CdSiP2 [I-42d] was studied in LDA, where its directional harmonic mean hole mass ⟨1/m_h*⟩⁻¹ equals 0.257 m0. In experiments on it, the hole mass is 0.7 m_e (chalcopyrite).
SnK2Br6 [I4/m] (constrained to the K2GeBr6 lattice) was studied in HSE06 (remark: doubtful), where its directional harmonic mean hole mass ⟨1/m_h*⟩⁻¹ equals 1.423 m0.
Within PBEsol+D3(BJ), Al3In3P2As4 [P3m1] is found to have a directional harmonic mean hole mass ⟨1/m_h*⟩⁻¹ of 0.164 m0.
Sc4SSe3Te2 [R3m] was studied in r2SCAN+rVV10, where its directional harmonic mean hole mass ⟨1/m_h*⟩⁻¹ equals 0.468 m0.
Within GLLB-SC, Rh3Li2NaS6 [R-3] (under uniaxial strain of +1.6% in the [0001] direction) is found to have a directional harmonic mean hole mass ⟨1/m_h*⟩⁻¹ of 1.490 m0.
A 2D form of ordered As2S1.5Te1.5 (under an in-plane biaxial strain of -1.5%) was studied in LDA, where its directional harmonic mean hole mass ⟨1/m_h*⟩⁻¹ equals 0.269 m0, its strain energy equals 2.942 meV atom⁻¹ and its mean in-plane 2D stress (positive = tensile) equals -1.250 N/m.
C12H16CdN2S8 [C2/m] (-1.6% biaxial strain in the (010) plane) was studied in rVV10 (remark: doubtful), where its directional harmonic mean hole mass ⟨1/m_h*⟩⁻¹ equals 2.573 m0.
C10H6Te2 [P-1] was studied in r2SCAN+D3(BJ), where its directional harmonic mean hole mass ⟨1/m_h*⟩⁻¹ equals 1.821 m0.
Within PBEsol, GaScY6N8 [P2/m] (+3% (001) biaxial strain, out-of-plane dimension fixed) (remark: doubtful: the gap is so narrow that the bands may be inverted) is found to have a directional harmonic mean hole mass ⟨1/m_h*⟩⁻¹ of 0.373 m0.
tetragonal WNiSr2O6 (under uniaxial strain of +2% in the [001] direction) was studied in vdW-DF-cx (remark: doubtful), where its directional harmonic mean hole mass ⟨1/m_h*⟩⁻¹ equals 0.776 m0.
POBr3 [Aem2] was studied in r2SCAN (remark: doubtful), where its directional harmonic mean hole mass ⟨1/m_h*⟩⁻¹ equals 2.140 m0.
Pb2CdSnTe4 [R3m] was studied in r2SCAN, where its directional harmonic mean hole mass ⟨1/m_h*⟩⁻¹ equals 0.247 m0.